{"compound": "aqueous [Sn(HPO4)(H2O)3]", "system": "seesaw, singlet, ligand bound by 1 phosphoryl O, protonated at phosphoryl O; ligand, in any protonation state: phosphate", "method": "ωB97M-V/SMD//B3LYP-D4 with 12 explicit outer waters", "intrinsic atomic orbital charge summed over the explicit outer waters [e]": 0.05}
{"compound": "bcc Mo(100) with one adsorbed Mo atom per cell", "system": "159 Å² surface cell", "method": "LAK + Boltzmann transport", "remark": "the same calculation in r2SCAN missed its lab check; the bare face reconstructs in this cell", "complement of the specularity parameter, 1 - p (0 for specular scattering)": 0.732, "(ρ − ρ_bulk)·d per surface of a thick film [μΩ cm nm]": 9.84, "non-specular (diffuse) scattering cross section per defect [Å²]": 15.6, "defect-induced increase in the resistivity-thickness product, scaled to a defect density of 1 nm⁻² [μΩ cm nm]": 2.10}
{"compound": "non-crystalline InGaZnO4 formed by cooling at 3 kelvin per picosecond", "system": "Ga atom (bonded to 4 O; 2.72 Å from the defect) at an O vacancy (charge +2; the missing O was bonded to 3 Ga; nearest metals Ga at 1.7 Å, Ga at 2.1 Å, Ga at 2.7 Å, Ga at 2.7 Å and In at 3.3 Å)", "method": "LAK on r²SCAN geometries", "remark": "such values missed their lab check; a learned potential made the glass; includes a lasting rearrangement of the glass", "NQCC C_Q for Ga-71 [MHz]": -11.0}
{"compound": "gas-phase reaction SiCl3(NC4H8) → SiCl3 + NC4H8", "system": "NC4H8: pyrrolidino", "method": "PBE0-D3(BJ)", "remark": "not checked against measurements", "DH_298 (bond dissociation enthalpy) [kJ/mol]": 380.2, "ΔS(298 K, 1 bar) for the reaction [J/(mol K)]": 180}
{"compound": "bare m-WO3(001) surface", "system": "ordered monolayer of the sulfonic acid C4H10O3S (R-SO3H → RSO3* + H*, R = butyl, H* on a surface anion), 1.84 molecules per nm², 1 per cell", "method": "optB88-vdW on rev-vdW-DF2 geometries", "remark": "this kind of calculation missed its lab check; such changes were mostly too negative; protons moved, so the layer isn't quite the equation's product", "ΔWF upon coating (vacuum-level offset, band bending not included) [eV]": -0.88}
{"compound": "InCl(NSi2H6)⁺ formation from gas-phase InCl2(NSi2H6) (e⁻ + InCl2(NSi2H6) → InCl(NSi2H6)⁺ + Cl + 2e⁻)", "method": "PBE0-D3(BJ)//ωB97X-D3(BJ)", "remark": "not checked against measurements", "thermodynamic threshold (T = 0 K) [eV]": 11.12}
{"compound": "gaseous MoO2Cl2(OH2)⁺", "system": "doublet, cation of: aquadichlorodioxomolybdenum", "method": "ωB97X-D3(BJ)", "Hirshfeld spin population ρ_spin of each single-atom O substituent on the central Mo": 0, "lowest Hirshfeld spin population on a single Cl atom": 0.49, "maximum Hirshfeld atomic spin population for Cl": 0.51, "Hirshfeld spin population on the aqua ligand": 0.0}
{"compound": "gas-phase reaction GeH4 + HCOOH → GeH3OCHO + H2", "method": "ωB97M-V//ωB97X-D3(BJ)", "remark": "this method missed its lab check on activation energies", "activation enthalpy at 298 K relative to the separated reactants on the singlet surface [kJ/mol]": 153.7}
{"compound": "nitrogen vacancy near the Al2O3/GaN(0001) interface", "system": "3.5 Å into the GaN from interface 2, the N face, (000-1), of GaN against Al2O3, at a site bonded to 4 Ga, Fermi level at the VBM of GaN, against N2 molecules", "method": "r2SCAN meta-GGA", "remark": "one site in one model; not checked against measurements", "formation energy for a defect charge of +2 [eV]": 1.58, "formation energy for a defect charge of +1 [eV]": 1.63, "formation energy for a defect charge of 0 [eV]": 4.05, "formation energy for a defect charge of -1 [eV]": 6.54}
{"compound": "interstitial O in the subsurface of Al/Sc-terminated Al3Sc(111)", "system": "the most weakly bound atom of an adsorbed layer of 10.3 O atoms/nm² (9 per cell), with the others left on the surface, most stable site 2.15 to 4.3 Å deep", "method": "RPBE on rescaled rev-vdW-DF2 geometries", "remark": "the same calculation in rev-vdW-DF2 missed its lab check on pure metals; the layer reconstructs the surface, and other reconstructions may be lower", "energy relative to the adsorbed state O* [eV]": 1.13}
{"compound": "tetragonal molybdenum disilicide (MoSi2)", "space_group": "I4/mmm", "system": "cleavage fracture on (111) planes, C11b structure", "method": "r2SCAN meta-GGA", "remark": "this method missed its lab check; leaves out plastic flow and lattice trapping", "minimum Griffith mode-I fracture toughness over crack-front directions [MPa m^0.5]": 1.46, "maximum Griffith mode-I fracture toughness over crack-front directions [MPa m^0.5]": 1.54}
{"compound": "V_O–NH complex near the a-SiO2/a-InGaZnO4 interface (model 2)", "system": "0.5 Å into the amorphous InGaZnO4 from interface 1", "method": "HSE06 hybrid DFT", "remark": "one site in one model", "total spin magnetic moment (q = 0) [Bohr magnetons]": 0.00}
{"compound": "Ge(100)-p(2×2) + 12.5 F/nm², adsorbed on the bare buckled-dimer surface", "system": "1.28 nm² cell", "method": "RPBE//r²SCAN+rVV10", "remark": "a rebuilt layer, which a real surface needn't reach; r2SCAN+rVV10 missed its lab check on level shifts", "shift of the vacuum level from the unmodified surface, relative to the potential deep in the slab [eV]": 2.48}
{"compound": "Si(001)-(2×1):H surface, apart from the reacting sites", "system": "reaction H2O(g) → OH* + H* (dissociative adsorption) at the two atoms of one dimer (bare Ge and bare Ge), 2.36 nm² cell", "method": "RPBE//r²SCAN+rVV10", "remark": "not checked against measurements", "adsorption energy of the reactant before it reacts (negative values mean binding) [eV]": -0.23, "reaction energy with the separated reactants as the zero of energy, to the product [eV]": -0.90}
{"compound": "bare Cu(111)", "system": "one impact of a neutral 50 eV Ar atom, incident along the normal, aimed at a point 0.1 Å from the highest Cu atom, on a line that passes 0.10 Å from Cu at the top and 1.36 Å from Cu 2.1 Å below the top, slab at 0 K", "method": "r²SCAN molecular dynamics", "remark": "one trajectory, not a mean", "final KE of the retained atoms (t = 172 fs) [eV]": 11.94, "final ΔE_pot (t = 172 fs) [eV]": 20.54, "E_diss (damping into the surrounding solid, end of the 172 fs run) [eV]": 12.11}
{"compound": "Br2 adsorbed on Ru(0001), with a quarter layer of O in hcp hollows (2×2)", "system": "coverage 0.99 per nm², reacted: split into 2 × Br (on Ru), 1 Br-Br bond opened", "method": "rev-vdW-DF2", "closest bonding distance of adsorbate Br to surface Ru [Å]": 2.58}